transition-state theory on r²SCAN+rVV10 run on Si(100)-(2×1), with one H on each dimer atom, tetrakis(ethylmethylamido)hafnium adsorbed, 1.18 nm² cell (remark: not checked against measurements) finished: Arrhenius activation energy of molecular desorption (250 °C) = 0.70 eV, log10 of the prefactor of molecular desorption in s⁻¹ (250 °C) = 19.6, log10 of the rate constant of molecular desorption in s⁻¹ (150 °C) = 11.3, log10 of the rate constant of molecular desorption in s⁻¹ (250 °C) = 12.9
optB88-vdW//rev-vdW-DF2 run on C2H5* dissociation into CH3* and CH2* on the Al-terminated θ-CuAl2(001) surface (remark: not checked against measurements) finished: reaction energy (each species adsorbed separately) = -0.46 eV
RPBE//r²SCAN+rVV10 run on α-quartz SiO2(0001) with 9.7 geminal silanols per nm², etch step (*O)SiF3 + HCl(g) + H2O(g) → *OH + H2O(g) + SiClF3(g) (HCl breaking the last Si-O back bond, with H2O as the proton's relay; once the site has reacted with 1 HF), 1.44 nm² cell (remark: not checked against measurements) finished: reaction energy (from the separated reactants to the separated products) = -0.19 eV, reaction energy (from the separated reactants to the separated products, at the best site found) = -0.60 eV, reaction energy (from the separated reactants to the adsorbed products, before desorption) = -0.43 eV
harmonic transition-state theory on r²SCAN+rVV10//rev-vdW-DF2 run on dissociation of adsorbed CH3C(C)C(CH)CH3 into adsorbed CH3C(C)C(C)CH3 and H on Ru(0001) (remark: the same calculation in rev-vdW-DF2 missed its lab check on barriers) finished: log10 of the forward rate constant in s⁻¹ (200 °C) = 10.9, log10 of the forward rate constant in s⁻¹ (300 °C) = 11.3, log10 of the forward rate constant in s⁻¹ (400 °C) = 11.6, log10 of the backward rate constant in s⁻¹ (300 °C, per site at unit coverages) = 8.0
r²SCAN+rVV10//rev-vdW-DF2 run on dissociation of adsorbed H2O into adsorbed OH and H on Mo(111) (remark: the same calculation in rev-vdW-DF2 missed its lab check) finished: activation barrier from the adsorbed reactant = 0.54 eV, energy of the transition state relative to the gas-phase reactant = -0.36 eV
CCSD(T)//ωB97X-D3(BJ) run on the gas-phase ion-pair formation e⁻ + SeH(OEt) → SeH⁻ + OEt⁺ (rearranged) + e⁻ (remark: not checked against measurements) finished: thermochemical threshold energy at 0 K = 6.39 eV
PBEsol on r²SCAN+rVV10 geometries run on perovskite SrTiO3 with 4 Ca for Sr in 8 formula units, one quasi-random cell, (001) film at +3% biaxial strain, space group Pm, pseudocubic axes a ≤ b (remark: not checked against measurements; for one orientation of the dopants) finished: mean Born effective charge of Sr along a = 2.67 e, mean Born effective charge of Sr along b = 2.59 e, mean Born effective charge of Sr along c = 2.44 e, mean Born effective charge of Ca along a = 2.50 e, mean Born effective charge of Ca along b = 2.58 e, mean Born effective charge of Ca along c = 2.53 e
LAK on r²SCAN geometries run on InGaZnO4 quenched into the amorphous state at 270 K ps⁻¹, In atom (bonded to 5 O at 2.02 to 2.23 Å), defect-free, melt-quenched sample 6 (remark: such values missed their lab check, which had only other elements; a learned potential made the glass) finished: quadrupole coupling C_Q of ¹¹⁵In = -281 MHz
ωB97M-V//ωB97X-D3(BJ) run on gas-phase protolysis Ni(tmeda)Cl2 + HI → Ni(tmeda)ClI + HCl, tmeda: tetramethylethylenediamine (remark: this method missed its lab check on activation energies) finished: activation enthalpy at 298 K (from separated reactants, triplet path) = -4.8 kJ/mol
PBEsol + transition-state theory with r²SCAN vibrations run on orthorhombic TiSi2 (titanium silicide) (Cmcm), 0.2 at.% Ti-rich (remark: the same calculation in r2SCAN missed its lab check on diffusion in compounds; leaves out a mechanism that could be faster; a lower path may exist) finished: Arrhenius activation energy at 300 °C of the net-transport (not tracer) diffusivity of whole formula units (along b) = 6.03 eV, log10 of the net-transport (not tracer) diffusivity of whole formula units in cm²/s at 100 °C (along b) = -77.4, log10 of the net-transport (not tracer) diffusivity of whole formula units in cm²/s at 300 °C (along b) = -49.0, log10 of the net-transport (not tracer) diffusivity of whole formula units in cm²/s at 400 °C (along b) = -41.1
RPBE run on Mn in fcc Cu (at the Σ3 (111)[1-10] coherent twin STGB), solute coverage of 1.51 nm⁻² (remark: the same calculation in r2SCAN missed its lab check; the solute's site lies off the boundary plane) finished: segregation energy from its most stable site in bulk Cu (negative if bound) (most stable site) = 0.02 eV
r²SCAN+rVV10 run on amorphous Si3N4, one Ar atom, at one cell's lowest site, centred 2.66 Å from the nearest atom of the undisturbed glass, closest contact Ar to N 2.79 Å, at rest (remark: a learned potential made the glass) finished: Bader charge of Ar = -0.05 e, largest displacement of an atom of the glass = 0.18 Å, strain energy of the glass = 0.15 eV
transition-state theory on r²SCAN+rVV10 with PBEsol's prefactor run on one adsorbed Rh atom at a B-type step (triangular microfacet) of Rh(111) with an alternating Rh–Ag step edge (remark: this method missed its lab check on barriers; the adatom is metastable, as it's lower once it enters or rearranges the surface; the slab's magnetism may be an artefact; the added element's arrangement is assumed) finished: rate per path of hopping on the terrace (25 °C) = 1.2e+08 s⁻¹, rate per path of hopping on the terrace (100 °C) = 8.8e+08 s⁻¹, rate per path of hopping on the terrace (250 °C) = 8.2e+09 s⁻¹, rate per path of hopping on the terrace (400 °C) = 2.8e+10 s⁻¹
RPBE//rev-vdW-DF2 run on loss of one H atom from adsorbed CH3CHCHC to the Co/Si-terminated CoSi(100) surface, leaving CH3CCHC* and H* finished: activation barrier from the adsorbed reactant = 0.85 eV
r²SCAN on HSE06 geometries run on baddeleyite-type HfO2, Al_{Hf} center, charge +1, spin 1, about C1 symmetry, nucleus: O with 3 Hf at 2.05 to 2.15 Å, 4.65 Å from the atom with the most spin (remark: a lower, rearranged state exists; the sign means little, as η is near 1) finished: quadrupole coupling eQVzz/h of ¹⁷O = -1.09 MHz
PBEsol on r²SCAN+rVV10 geometries run on GaN (wurtzite, bulk), lattice relaxed to vanishing stress (remark: not checked against measurements) finished: optical permittivity normal to (0001) = 5.9